1. Ni3In [P63/mmc], -2.4% uniaxial strain along [1-100], other dimensions held: r²SCAN net spin moment 0.21 Bohr magnetons per atom